Task: estimate the LAK ΔSCF on r2SCAN geometries result for an In atom (neighbours O at 2.13, 2.13, 2.20, 2.20 and 2.58 Å; H at 1.88 Å; nearest metal In at 3.16 Å; 1.88 Å from the defect) at an O vacancy holding two H (charge 0; as two H on metals; the missing O was bonded to 1 In and 2 Zn; nearest metals Zn at 2.2 Å, In at 2.2 Å, Zn at 2.4 Å, In at 2.9 Å and Zn at 3.2 Å) in amorphous In-Ga-Zn oxide (In:Ga:Zn = 2:1:3) (remark: not checked against measurements; a learned potential made the glass).
Answer: core-level In 3d binding-energy shift (relative to its element's mean in the defect-free film) 0.12 eV

Q: What does r2SCAN + dilute-defect thermodynamics give for cubic Al2Ca (space group #227) (0.2 at.% Al-rich) (remark: this method missed its lab check on diffusion in compounds)?
A: The effective activation energy at 300 °C of diffusion by the Al vacancy, formation plus migration is 2.66 eV, the effective activation energy at 300 °C of diffusion by the Ca vacancy, formation plus migration is 1.24 eV, the effective activation energy at 300 °C of diffusion by the Al antisite-vacancy pair, formation plus migration is 1.61 eV, the effective activation energy at 300 °C of diffusion by the Ca antisite-vacancy pair, formation plus migration is 5.96 eV, the effective activation energy at 300 °C of diffusion by the divacancy, formation plus migration is 2.94 eV and the effective activation energy at 300 °C of diffusion by the Al interstitial, formation plus migration is 2.74 eV.